Calculated properties

[BLYP] tetragonal FePd₂Au (P4/mmm, no. 123), (110) face, 3.9 Å thick: net magnetic moment μ = 0.96 μ_B/atom
[HSE06] hexagonal aluminium oxide (P6₃/mmc, no. 194), (101̄0) face, 10.5 Å thick: electron affinity = 2.94 eV [experiment: Al2O3 (phase not stated): electron affinity = 1 eV]
[HSE12s] TiAu, film, in (100) orientation,, ~14 Å thick, outermost Au replaced by Pt: near-Fermi-level density of states (DOS, window half-width ≈ 0.2 eV) = 0.549 states/eV per atom, spin polarization ratio near the Fermi energy = 18.93 %, largest on-site spin moment = 1.358 Bohr magnetons
[optB86b-vdW] ZrMo2O8 (C2/m), Ta substituting for Mo, 1 in 8: cell spin magnetic moment = 1 Bohr magnetons, largest on-site spin moment = 0.590 Bohr magnetons
[HISS+SOC] orthorhombic CdHg₂SeTe₂ (Cmc2₁, no. 36), (100) face, 20.2 Å thick: computed band gap Eg = 1.09 eV
[PBEsol] trigonal MgLaCuP₂ (P3m1, no. 156), Sb-for-Mg substitution (SbMg), 1/6 substitution (remark: doubtful): cell spin magnetic moment = 0.394 Bohr magnetons, largest on-site spin moment = 0.024 Bohr magnetons
[r²SCAN] EuRu₂As₂, film, in (101) orientation,, ~8 Å thick, outermost As replaced by Si: computed band gap Eg = 0.00 eV
[PBEsol] orthorhombic BaSrZnP₂ (Cmc2₁, no. 36), (110) face, 8.2 Å thick: E_vac − E_VBM = 2.87 eV
[optB88-vdW] tetragonal LaZr₂Ir₂ (I4/mmm, no. 139), (100) face, 9.0 Å thick: near-Fermi-level density of states (DOS, window half-width ≈ 0.2 eV) = 1.214 states/eV per atom
[HSE06] orthorhombic barium cobaltite (Cmcm, no. 63), (100) face, 11.4 Å thick: net magnetic moment μ = 0.60 μ_B/atom
[r²SCAN] monoclinic Ca₃Pd₇Ag₂ (C2/m, no. 12), neutral Pd-on-Ca antisite defect (PdCa) (16-fold site), 36-atom supercell: mean outward displacement of first-shell atoms from the defect site = -0.091 Å, largest displacement of a host atom = 0.763 Å
[LDA] trigonal Cd₅ZnSe₃Te₃ (P3m1, no. 156), Bi-for-Te substitution (BiTe) (site 2 of 3), 1/9 substitution (remark: doubtful): cell spin magnetic moment = 0.411 Bohr magnetons, largest on-site spin moment = 0.133 Bohr magnetons
[optB88-vdW] Li2MgIrO4 (P2/m), neutral Li vacancy (site 2 of 2), 32-atom cell, from the pure elements (remark: doubtful: it includes the strain energy of another functional's geometry): E_form = 3.80 eV
[PBEsol] BaRh₂GeP, film, in (100) orientation,, ~8 Å thick, outermost Rh replaced by Ir: vacuum work function = 3.96 eV
[r²SCAN] orthorhombic Ba₂SrPd (Immm, no. 71), (010) face, 9.1 Å thick: mean nearest-neighbour distance = 3.071 Å, film thickness t from the outermost nuclear positions = 6.304 Å, minimum distance between any two atoms = 3.008 Å
[PBEsol] orthorhombic In₃P₂Sb (Cmc2₁, no. 36), (110) face, 12.7 Å thick: electron affinity = 4.06 eV
[r2SCAN+D3(BJ)] tetragonal La₃LuO₄Bi₄S₈ (I4mm, no. 107): ρ_calc = 6.530 g/cc, mean nearest-neighbour distance = 2.471 Å, unit cell dimension a = 5.641 Å, cell parameter along the c axis = 27.94 Å, Lu–neighbour distance averaged over the 4 closest atoms = 2.195 Å, La–neighbour distance averaged over the 4 closest atoms = 2.378 Å
[HSE03] Hf5Zn (P4/mmm): near-Fermi-level density of states (DOS, window half-width ≈ 0.4 eV) = 0.879 states/eV per atom
[LDA] Pb2HgS3 (C2/m), (100) surface, 6.0 Å film (remark: doubtful: it includes the strain energy of another functional's geometry): surface energy = 0.66 J/m²
[HSE06] rhombohedral PtPd₂Ge₄ (R3̄m, no. 166), (112̄0) face, 3.9 Å thick: near-Fermi-level density of states (DOS, window half-width ≈ 0.2 eV) = 0.437 states/eV per atom
[r²SCAN] AsO2, sheet: unit cell dimension a = 5.287 Å, lattice constant b = 7.276 Å, thickness between the outermost atoms = 5.570 Å
[PBEsol] monoclinic V₂WMoSi₈ (P2/m, no. 10), Hf-for-vanadium substitution (Hf_{V}) (site 2 of 2), 1/4 substitution: substitution energy E_sub = 0.71 eV
[SCAN] triclinic PdPt₃Te₇Se (P1, no. 1): computed band gap Eg = 0.00 eV
[PBEsol] triclinic Nb₄Ru₅Ir (P1̄, no. 2): frequency of the lowest Γ-point optical mode (negative values denote imaginary frequencies) = 93.09 1/cm
[PBEsol] tetragonal Cu₈Si (I4/mmm, no. 139), (100) face, 7.5 Å thick: vacuum work function = 4.55 eV
[MACE-MPA-0 (machine-learned potential)] HfTiMo2N2 (Imma): G_VRH = 110.7 GPa, E_VRH = 289.3 GPa, maximum phonon frequency at Γ (simulation cell) = 569.3 1/cm, ΔE_mix vs. P4/nmm HfMoN and P4/nmm TiMoN = 9.248 meV atom⁻¹, isotropic Poisson ratio (VRH) = 0.307, longitudinal wave speed cL in a polycrystal = 6.346 km/s
[r²SCAN] orthorhombic LaPd₄Ga (Cmmm, no. 65), Sn-for-Ga substitution (SnGa), dopant: Sn, 25%: near-Fermi-level density of states (DOS, window half-width ≈ 0.4 eV) = 0.366 states/eV per atom
[SOGGA] orthorhombic TiMo₅PtAl (Pmm2, no. 25), neutral Mo-on-Pt antisite defect (MoPt), 32-atom cell, chemical potentials of the pure elements (remark: doubtful: it includes the strain energy of another functional's geometry): E_form = 1.04 eV
[PBEsol+SOC] tetragonal SrCuF₄ (I4/mcm, no. 140): largest on-site spin moment = 0.690 Bohr magnetons, max. abs. orbital moment on a single atom = 0.040 Bohr magnetons
[PBEsol] orthorhombic Mn₃Al₃SiGe₂ (Fmm2, no. 42): atomic volume = 12.5 Å³/atom
[PBEsol] tetragonal FeAl₂B₂ (P4/mbm, no. 127), neutral Al-on-Fe antisite defect (AlFe), 40-atom cell, chemical potentials of the pure elements: E_form = 2.02 eV
[HISS+SOC] cubic Ta₂NbRu (Fm3̄m, no. 225), (110) face, 9.0 Å thick: near-Fermi-level density of states (DOS, window half-width ≈ 0.2 eV) = 0.560 states/eV per atom